Computed values

When Mn2NaCs3I9 in P-3m1, trigonal is calculated with r²SCAN+U+rVV10, the mean Bader basin volume V_Bader of Cs is 40.9 Å3, the mean Bader basin volume V_Bader of Na is 9.3 Å3, the mean Bader basin volume V_Bader of Mn is 13.1 Å3 and the mean Bader basin volume V_Bader of I is 49.0 Å3. When Ga4Ir4Ba3 in I-43m, cubic is calculated with r2SCAN meta-GGA, the bulk elastic modulus is 96 GPa. We ran r2SCAN meta-GGA on ScHf2InC in P4/mmm and found that its calculated band-gap energy is 0.00 eV. We ran r²SCAN+rVV10 on Al2BiSe4 in P4/nnc, tetragonal and found that its elastic shear modulus is 21.2 GPa, its Young's modulus is 50.1 GPa, its transverse contraction ratio is 0.18, its calculated density is 5.09 g/cm3, its K is 24.7 GPa and its A_U is 0.53. When HfCrCa2O6 in P2_1/c, monoclinic is calculated with HSE06 hybrid DFT, the size of the largest magnetic moment inside any chromium atomic sphere is 1.70 Bohr magnetons. When KBiNO3Cl3 in P2_1/c, monoclinic is calculated with r2SCAN meta-GGA, the splitting of the top two valence bands is 0.00 eV. We ran r²SCAN+rVV10 on TiFr2S3 in Cmcm, orthorhombic and found that its electron effective mass along [001] is 0.40 m0, its electron effective mass along [010] is 15 m0 and its electron effective mass along a is 37 m0. When Cu3PdY2 in Pmm2, orthorhombic is calculated with r2SCAN meta-GGA, the 4d-projected electron count per Y site in the occupied bands is 2.1, the band center ε_4d − E_F of occupied Y states is -2.47 eV, the 4d-projected electron count per Pd site in the occupied bands is 9.4, the band center ε_4d − E_F of occupied Pd states is -3.40 eV, the 3d-projected electron count per Cu site in the occupied bands is 9.7 and the band center ε_3d − E_F of occupied Cu states is -3.14 eV. We ran r2SCAN meta-GGA on Ga6Mg5Sc in Immm, orthorhombic and found that its C11 is 107 GPa, its C12 is 46.8 GPa, its C13 is 21.5 GPa, its C22 is 97.4 GPa, its C23 is 50.8 GPa and its C33 is 103 GPa. We ran r2SCAN meta-GGA on InNi14Co in Amm2, orthorhombic and found that its total magnetic moment per atom is 0.69 Bohr magnetons per atom. We ran r2SCAN meta-GGA on Pt3Zn in C2/m and found that its distance between the nearest platinum and zinc atoms is 2.68 angstrom and its d_NN(Pt–Pt) is 2.74 angstrom. We ran r2SCAN meta-GGA on AgPtB in R-3m, rhombohedral and found that its N_5d(E_F) of Pt in states/(eV·Pt atom) is 0.058, its N_4d(E_F) of Ag in states/(eV·Ag atom) is 0.014 and its N_2p(E_F) of B in states/(eV·B atom) is 0.044. When V12Ga3Sb in Pmmm is calculated with r2SCAN meta-GGA, the 3d-projected electron count per V site in the occupied bands is 4.0, the band center ε_3d − E_F of occupied V states is -1.53 eV, the 4s-projected electron count per Ga site in the occupied bands is 1.2, the band center ε_4s − E_F of occupied Ga states is -7.31 eV, the 4p-projected electron count per Ga site in the occupied bands is 2.8 and the band center ε_4p − E_F of occupied Ga states is -2.84 eV. We ran r2SCAN meta-GGA on InAgCa in P-62m, hexagonal and found that its position of the reflectivity dip is 740 nm and its dip reflectivity R_dip is 67 %. We ran r2SCAN meta-GGA on copper tungstate in P-1, triclinic and found that its n-type DOS effective mass is 17 m0, its CB effective density of states at 300 K is 1.7e+21 cm⁻³, its splitting between the lowest CB and the next like-spin CB is 0.00 eV, its effective mass (holes) is 7.4 m0, its hole DOS mass m_dh is 8.7 m0 and its 300 K effective density of valence-band states N_V is 6.4e+20 cm⁻³. When Rh3Sc2O8 in C2/m, monoclinic is calculated with HSE06 hybrid DFT, the size of the largest magnetic moment inside any rhodium atomic sphere is 0.27 Bohr magnetons and the size of the largest magnetic moment inside any oxygen atomic sphere is 0.12 Bohr magnetons. We ran r2SCAN meta-GGA on TiInSe2 in P-6m2, hexagonal and found that its distance between the nearest titanium and selenium atoms is 2.61 angstrom and its distance between the nearest indium and selenium atoms is 3.24 angstrom. When Ag2RbCs3F9 in P-3m1, trigonal is calculated with r2SCAN meta-GGA, the basal-plane hole effective mass is 3.8 m0 and the hole eff. mass (c direction) is 4.7 m0. We ran r2SCAN meta-GGA on Sr3O2F in Cmcm and found that its unscreened Drude ħω_p is 1.77 eV, its lowest unscreened intraband plasma energy over electric-field directions is 1.00 eV, its lowest plasmon frequency is 1.61 eV, its interband transition threshold is 4.79 eV, its width of the transparency window above the plasmon is 3.18 eV and its percentage of solar radiation absorbed by an opaque slab is 72 %. We ran r²SCAN+U on nickel hexafluorosilicate in P-31c, trigonal and found that its atomic volume is 10.3 Å³ per atom. When Zr2MgO5 in Cmcm, orthorhombic is calculated with r²SCAN shifted to the HSE06 gap, the direct-transition absorption onset at α = 1 × 10⁴ cm⁻¹ is 6.19 eV, the calculated energy difference ΔE (absorption onset minus band gap) is 0.14 eV, the direct-transition absorption onset at α = 10 × 10⁴ cm⁻¹ is 6.56 eV, the direct absorption coefficient at 589 nm is 0.00 per μm and the ideal solar cell efficiency for a 0.5 μm thick absorber with direct absorption only is 0.0 %. When Zn2CoHf6 in P-62m, hexagonal is calculated with r2SCAN meta-GGA, the total spin mag. moment incl. SO coupling is 0.66 μB per formula unit. We ran r²SCAN+rVV10 shifted to the HSE06 gap on PtI2Cl2 in Cmmm, orthorhombic and found that its long-wavelength limit of the optical refractive index n_∞ is 2.86, its electronic dielectric constant is 8.19, its n(589 nm) is 3.80, its birefringence Δn at long wavelengths is 0.758, its Δn at 589 nm is 2.011 and its direct-transition absorption onset at α = 1 × 10⁴ cm⁻¹ is 1.55 eV. We ran r²SCAN+rVV10 on Rb2OsBr5Cl in I4mm and found that its atomic volume is 30.3 Å³ per atom.